compound  space group  case  theory  remark  result
cubic W (wolfram)  Im-3m, cubic  interstitial I, in equilibrium with HI and H2 at 1 bar each, compound phases excluded  DFT (r2SCAN)  not checked against measurements; the small cell strains the interstitial, raising its energy  log10 of the iodine solubility (atoms per host atom) at 100 °C -205.5; log10 of the iodine solubility (atoms per host atom) at 400 °C -116.1; log10 of the iodine solubility (atoms per host atom) at 800 °C -74.6
water-solvated [Cu(C7H3NO4)(H2O)2] complex  -  square pyramidal, doublet, ligand bound by 2 carboxyl O and 1 ring N; ligand, in any protonation state: dipicolinate  B3LYP-D4/C-PCM with no outer waters  -  harmonic frequency of the highest-energy normal mode 3838 cm^-1
low-density a-InGaZnO4 model with ρ = 4.75 g·cm⁻³  -  Zn atom (bonded to 4 O; 3.75 Å from the defect) at an O vacancy (charge +2; the missing O was bonded to 1 In, 1 Ga and 1 Zn; nearest metals In at 2.4 Å, Zn at 2.5 Å, Ga at 3.0 Å, Ga at 3.4 Å and Zn at 3.8 Å)  DFT (r2SCAN)  such values missed their lab check; a learned potential made the glass; includes a lasting rearrangement of the glass  QCC C_Q for Zn-67 20.0 MHz; η_Q 0.60
Lu-substituted m-phase ZrO2 (P21/c) with a Lu cation fraction of 6.25% and a compensating O-vacancy fraction of 1.56%  -  in-plane lattice fixed to the polar phase's (001) plane at +2% biaxial strain, most stable orientation of this phase, one Zr30Lu2O63 special quasirandom structure  DFT (LDA)  not checked against measurements  theoretical VBM–CBM gap (counting any defect levels) 3.43 eV
Ru(0001) surface with a 1/4 ML p(2×2) oxygen adlayer in hcp hollow sites  -  C atom (in C2H6Al; bonded to 3 H and Al) of reacted AlMe3 (split into C2H6Al (on O and Ru) and CH3 (on Ru)), coverage = 0.99/nm2  PBEsol ΔSCF on r2SCAN+rVV10 geometries  not checked against measurements; other products may be lower  C 1s binding energy plus the adsorbate-free surface's work function, minus the 1s binding energy of C bonded to 3 H and Al in gaseous AlMe3 -0.71 eV
zb-GaN:Sc with Sc on 41.7% of cation sites  -  0 GPa, Ga28Sc20N48 quasirandom supercell, single configuration  r2SCAN+rVV10  not checked against measurements  energy referenced to the wurtzite polymorph 96.3 meV per formula unit
wurtzite Al0.75Sc0.25N with 4.17% Gd on the cation sublattice  -  0 GPa, Al34Sc12Gd2N48 quasirandom supercell, single configuration  r2SCAN+rVV10  -  crystal volume per cation-sublattice site 23.02 Å^3; lattice parameter ratio c/a 1.549; internal parameter u averaged over the cell 0.3917
Hf0.5Zr0.5O2 (Pca2₁) doped with Ce at 25% of the cation sublattice  -  zero stress, single Hf12Zr12Ce8O64 SQS, single domain, axis 1 ∥ long axis, axis 3 ∥ P (fluorite reference)  r2SCAN+rVV10  not checked against measurements  C11 334 GPa; C22 387 GPa; C33 382 GPa; C23 147 GPa; C13 125 GPa; C12 146 GPa